First-principles data

r2SCAN+U predicts that CaV4O8 in Cm has a volume of 11.2 A^3/atom.
r2SCAN+D4 gives Ta4Se9 in P3m1 (no spin) a volume of 25.6 A^3/atom.